Simulation summary

## monoclinic Mo4SeS7 [Cm, monoclinic]
DFT-LDA results
direction-averaged hole mass mh (harmonic mean): 0.730 m0

## monoclinic Mg2Zn3O5 [Cm, monoclinic], +4.5% shear strain between [010] and [001]
GGA-PBEsol results
direction-averaged hole mass mh (harmonic mean): 0.771 m0
E(ε) − E(0): 2.711 meV/atom
shear stress σs: 1.632 GPa

## orthorhombic BaSnHf2O6 [Pmm2, orthorhombic]
r²SCAN results
remark: doubtful
direction-averaged hole mass mh (harmonic mean): 2.095 m0

## tetragonal Ba2ZrTiO6 [P4/mmm, tetragonal], +2.4% biaxial strain in the (001) plane
GGA-PBE results
remark: doubtful
direction-averaged hole mass mh (harmonic mean): 1.384 m0

## zinc-blende BeS [F-43m, cubic]
r²SCAN results
direction-averaged hole mass mh (harmonic mean): 0.467 m0

## InGa2Al3N6 [Cm]
GGA-PBE results
remark: doubtful
direction-averaged hole mass mh (harmonic mean): 0.692 m0

## cubic RbBr [Fm-3m, cubic], on the lattice of KBr
GGA-PBE results
direction-averaged hole mass mh (harmonic mean): 1.260 m0

## monoclinic PbSi5C6 [Cm, monoclinic]
GFN1-xTB (tight binding) results
direction-averaged hole mass mh (harmonic mean): 1.257 m0
Voigt–Reuss–Hill shear modulus: 117.4 GPa
E_Hill: 290.8 GPa

## monoclinic MgCd2HgTe4 [Cm, monoclinic], -1.2% uniaxial strain along [001]
WC results
direction-averaged hole mass mh (harmonic mean): 0.163 m0
E(ε) − E(0): 0.519 meV/atom
σ_uniaxial (tensile > 0): -0.397 GPa

## Na3Ba3BiP2 [P-6], +5.4% shear strain between [0001] and [11-20]
GGA-PBEsol results
direction-averaged hole mass mh (harmonic mean): 0.228 m0
E(ε) − E(0): 6.670 meV/atom
shear stress σs: 1.299 GPa

## monoclinic In2GaAlO6 [Cm, monoclinic], +1% biaxial strain in the (100) plane
GGA-PBE results
remark: doubtful
direction-averaged hole mass mh (harmonic mean): 4.767 m0

## CsCdP3O6 [R3]
GGA-PBEsol results
direction-averaged hole mass mh (harmonic mean): 1.088 m0
Voigt–Reuss–Hill shear modulus: 19.96 GPa
E_Hill: 51.35 GPa
C11: 52.84 GPa
C12: 27.21 GPa

## rhombohedral InAlO3 [R3c, rhombohedral], +1.5% biaxial strain in the (0001) plane, other dimensions held
GGA-PBE results
remark: doubtful
direction-averaged hole mass mh (harmonic mean): 3.256 m0

## Ga8PAs7 [Cm], +1.8% shear strain between [001] and [010]
GGA-PBE results
remark: doubtful: the gap is so narrow that the bands may be inverted
direction-averaged hole mass mh (harmonic mean): 0.054 m0

## monoclinic CuGaW2O8 [C2/c, monoclinic], +1% biaxial strain in the (100) plane
r²SCAN results
direction-averaged hole mass mh (harmonic mean): 2.621 m0
E(ε) − E(0): 1.711 meV/atom
average in-plane stress (tensile positive): 2.760 GPa

## orthorhombic SnGeSeTe [Pmn2_1, orthorhombic], +0.75% uniaxial strain along [100]
rev-vdW-DF2 results
remark: doubtful: the gap is so narrow that the bands may be inverted
direction-averaged hole mass mh (harmonic mean): 0.180 m0

## rhombohedral NiZnTi2O6 [R3, rhombohedral], -3% uniaxial strain along [1-100], other dimensions held
GGA-PBEsol results
remark: doubtful
direction-averaged hole mass mh (harmonic mean): 2.210 m0

## double perovskite Cs2CuBiBr6
r²SCAN results
direction-averaged hole mass mh (harmonic mean): 0.438 m0

## monoclinic SnMgO2 [Cm, monoclinic]
DFT-LDA results
remark: doubtful
direction-averaged hole mass mh (harmonic mean): 1.415 m0

## Al5PAs2Sb2 [Cm]
DFT-LDA results
direction-averaged hole mass mh (harmonic mean): 0.324 m0

## tetragonal HfTiO4 [P-42_1m, tetragonal]
rev-vdW-DF2 results
direction-averaged hole mass mh (harmonic mean): 2.195 m0

## AgScPt3O8 [R3m]
PW91 results
remark: doubtful
direction-averaged hole mass mh (harmonic mean): 4.610 m0

## tetragonal Ag2FBr [P4/nmm, tetragonal]
PBE+D3 results
direction-averaged hole mass mh (harmonic mean): 0.885 m0

## rhombohedral TiSiC2 [R3m, rhombohedral]
SCAN results
direction-averaged hole mass mh (harmonic mean): 1.367 m0

## tetragonal HgBrI [P-4m2, tetragonal]
PBE+D3(BJ) results
direction-averaged hole mass mh (harmonic mean): 0.512 m0

## tetragonal BaSrOSe [P4/mmm, tetragonal], on the lattice of BaSrOS
GGA-PBE results
remark: doubtful
direction-averaged hole mass mh (harmonic mean): 1.126 m0

## monoclinic Sc2InAlN4 [C2/m, monoclinic]
GGA-PBE results
remark: doubtful: the k-points may have missed a band edge, or a crossing of bands
direction-averaged hole mass mh (harmonic mean): 0.662 m0

## orthorhombic Sc3GaAl2N6 [Amm2, orthorhombic], +2.4% biaxial strain in the (100) plane, other dimensions held
r²SCAN results
direction-averaged hole mass mh (harmonic mean): 0.417 m0
E(ε) − E(0): 17.26 meV/atom
average in-plane stress (tensile positive): 9.351 GPa

## tetragonal ZrGeO4 [I-4m2, tetragonal]
GGA-PBE results
remark: doubtful
direction-averaged hole mass mh (harmonic mean): 5.491 m0

## rhombohedral Li4TaBiNb2O12 [R3, rhombohedral], +3% uniaxial strain along [0001]
r2SCAN+D3(BJ) results
remark: doubtful
direction-averaged hole mass mh (harmonic mean): 1.925 m0

## β-Ca3Al2N4
GGA-PBE results
direction-averaged hole mass mh (harmonic mean): 0.791 m0

## thortveitite (Sc2Si2O7) [C2/m], +1% biaxial strain in the (001) plane
DFT-LDA results
remark: doubtful
direction-averaged hole mass mh (harmonic mean): 3.005 m0